Calculated properties

Calculations on the reaction Ti(N(CH3)2)3Cp(g) + 1/2 Si2Cl6(g) → TiSi(s) + 4 C2H4(g) + 3 HCN(g) + 1/2 H2(g) + 3 HCl(g) with RPBE//rev-vdW-DF2 (remark: this method missed its lab check, putting depositions too far uphill) yield an electronic reaction energy of 8.00 eV, a reaction free energy with each gas at 1 bar (200 °C) of 0.54 eV, a reaction free energy with each gas at 1 bar (300 °C) of -0.82 eV and a reaction free energy with each gas at 1 bar (400 °C) of -2.17 eV.
With r²SCAN+rVV10//rev-vdW-DF2, we obtain for the reaction 2 Ni(iPr-dad)2(g) + 3 AlI3(g) → Ni2Al3(s) + 8 CH3CCH(g) + 8 HCN(g) + 15/2 H2(g) + 9 HI(g) (iPr-dad: 1,4-diisopropyl-1,4-diazabutadiene) (remark: this method missed its lab check, putting depositions too far uphill) an electronic reaction energy of 40.76 eV, a reaction free energy with each gas at 1 bar (200 °C) of 16.32 eV, a reaction free energy with each gas at 1 bar (300 °C) of 12.09 eV and a reaction free energy with each gas at 1 bar (400 °C) of 7.85 eV.
With optB88-vdW//rev-vdW-DF2, we obtain for the reaction Mo((CH3)3CN)2(N(CH3)2)2(g) + 2 SiH3N(CH3)2(g) → MoSi2(s) + 2 CH3C(CH2)CH3(g) + 2 CH3NCH2(g) + 4 HCN(g) + 9 H2(g) (remark: this method missed its lab check, putting depositions too far uphill) an electronic reaction energy of 10.37 eV, a reaction free energy with each gas at 1 bar (200 °C) of -0.64 eV, a reaction free energy with each gas at 1 bar (300 °C) of -2.53 eV and a reaction free energy with each gas at 1 bar (400 °C) of -4.44 eV.
With rev-vdW-DF2, we obtain for the reaction Rh(acac)(CO)2(g) + 3 HCOOH(g) → Rh(s) + 10 CO(g) + 13/2 H2(g) (acac: acetylacetonate) (remark: this method missed its lab check, putting depositions too far uphill) an electronic reaction energy of 11.88 eV, a reaction free energy with each gas at 1 bar (200 °C) of 1.72 eV, a reaction free energy with each gas at 1 bar (300 °C) of -0.01 eV and a reaction free energy with each gas at 1 bar (400 °C) of -1.74 eV.
Calculations on the reaction Ir(cod)Cp(g) + 2 chd(g) → Ir(s) + 3 C6H6(g) + 7/2 C2H2(g) + 4 H2(g) (chd: 1,3-cyclohexadiene, cod: 1,5-cyclooctadiene) with optB88-vdW//rev-vdW-DF2 (remark: this method missed its lab check, putting depositions too far uphill) yield an electronic reaction energy of 7.01 eV, a reaction free energy with each gas at 1 bar (200 °C) of 0.59 eV, a reaction free energy with each gas at 1 bar (300 °C) of -0.50 eV and a reaction free energy with each gas at 1 bar (400 °C) of -1.61 eV.
Calculations on the reaction Co(iPr-amd)2(g) + 9/5 SiH(CH3)3(g) → Co(s) + 9/5 Si(CH3)3(N(C(CH3)(NCH(CH3)2))(CH(CH3)2))(g) + 2/5 HCN(g) + 6/5 CH4(g) (iPr-amd: N,N'-diisopropylacetamidinate) with r²SCAN+rVV10//rev-vdW-DF2 (remark: this method missed its lab check, putting depositions too far uphill) yield an electronic reaction energy of -1.65 eV, a reaction free energy with each gas at 1 bar (200 °C) of -1.91 eV, a reaction free energy with each gas at 1 bar (300 °C) of -1.98 eV and a reaction free energy with each gas at 1 bar (400 °C) of -2.05 eV.
With RPBE//rev-vdW-DF2, we obtain for the reaction HfCp2Cl2(g) + SiH3N(CH3)2(g) → HfSi(s) + 2 CpH(g) + CH3NCH2(g) + 2 HCl(g) (remark: this method missed its lab check, putting depositions too far uphill) an electronic reaction energy of 4.15 eV, a reaction free energy with each gas at 1 bar (200 °C) of 1.90 eV, a reaction free energy with each gas at 1 bar (300 °C) of 1.47 eV and a reaction free energy with each gas at 1 bar (400 °C) of 1.04 eV.
Calculations on the reaction MoO2(acac)2(g) + 11/3 O3(g) → Mo(s) + 10 CO(g) + 7 H2O(g) (acac: acetylacetonate) with rev-vdW-DF2 (remark: this method missed its lab check, putting depositions too far uphill) yield an electronic reaction energy of -14.25 eV, a reaction free energy with each gas at 1 bar (200 °C) of -24.02 eV, a reaction free energy with each gas at 1 bar (300 °C) of -25.93 eV and a reaction free energy with each gas at 1 bar (400 °C) of -27.81 eV.
Calculations on the reaction Sc(MeCp)3(g) + Si2Cl6(g) → ScSi(s) + 1/2 MeCpH(g) + 5/2 cyclo[C(CH2)CHCHCHCH](g) + SiCl4(g) + 2 HCl(g) (MeCpH: 1-methylcyclopentadiene) with RPBE//rev-vdW-DF2 (remark: this method missed its lab check, putting depositions too far uphill) yield an electronic reaction energy of 5.07 eV, a reaction free energy with each gas at 1 bar (200 °C) of 1.87 eV, a reaction free energy with each gas at 1 bar (300 °C) of 1.29 eV and a reaction free energy with each gas at 1 bar (400 °C) of 0.72 eV.